Calculated properties

| Formula | Symmetry | Method | Modulus of elasticity in shear [GPa] | Young's modulus [GPa] |
|---|---|---|---|---|
| B₂CLa | No. 166 | r²SCAN | 103 | 249 |
| Ge₅SbY₈ | No. 82 | r2SCAN+rVV10 | 43 | 108 |
| Al₃Be₄Ga₅O₁₆ | No. 2 | r²SCAN | 128 | 324 |
| KErTe2 | R-3m | r2SCAN+rVV10 | 21 | 53 |
| Ga₇Ru₈V₇ | No. 65 | LDA | 102 | 264 |
| CaMgGe | Pnma | r²SCAN | 43 | 101 |
| Hf₄KN₇Zr₂ | No. 166 | r²SCAN | 114 | 287 |
| C₃Hf₂W | No. 194 | r²SCAN | 216 | 520 |
| O₄₈Ti₂₁W₂ | No. 10 | r2SCAN+U | 105 | 270 |
| Be₂ScSi₂Zr | No. 164 | r²SCAN | 107 | 249 |
| AsNiZr | No. 62 | r²SCAN | 77 | 201 |
| AlHf₂N₂Sb | No. 194 | r²SCAN | 87 | 226 |
| Mg4CdS5 | I4/m | r²SCAN | 52 | 128 |
| Ta3Co6Ga2Al | Immm | r²SCAN | 111 | 285 |
| BaThSbS | P4/nmm | r2SCAN+rVV10 | 33 | 85 |
| Ca₂LaN₂ | No. 164 | r2SCAN+rVV10 | 22 | 57 |
| La2NiSi | Pmc21 | r²SCAN | 18 | 49 |
| Li₄Mo₃S₅ | No. 2 | r²SCAN | 31 | 79 |
| S₄Se₁₀V₆W | No. 146 | r2SCAN+rVV10 | 28 | 69 |
| Cs2AgScI6 | I4/m | r²SCAN | 5 | 15 |
| Ba2Sr2Ti2Nb4O13 | Fmm2 | r²SCAN | 78 | 198 |
| F₆Hg₂Sb | No. 2 | r2SCAN+rVV10 | 8 | 21 |
| Al₁₆Gd₁₂Hf₃O₄₈ | No. 148 | r²SCAN | 90 | 229 |
| SbAs3Te6 | P21/m | r2SCAN+rVV10 | 9 | 23 |
| GaMn₄S₄Se₄ | No. 216 | r2SCAN+rVV10 | 31 | 80 |
| Li2Sc3Zr5N9 | Pm | r²SCAN | 134 | 324 |
| CrNb₄O₂₀SiV₂ | No. 3 | r²SCAN | 49 | 110 |
| In7AlAs8 | C2 | r2SCAN+rVV10 | 30 | 78 |
| Y4ScPt3 | I4/mcm | r²SCAN | 14 | 40 |
| orthorhombic LaYO3 | Pnma | r2SCAN+rVV10 | 66 | 173 |
| Tm2Pt | Pnma | r²SCAN | 27 | 74 |
| N₂Pt₇Ti₉ | No. 221 | GGA-PBEsol | 73 | 197 |